Calculated properties

C5RuSe5 (space group C2/c), at a pressure of 2 GPa / DFT-PBEsol / mean electron effective mass: 4.60 m_e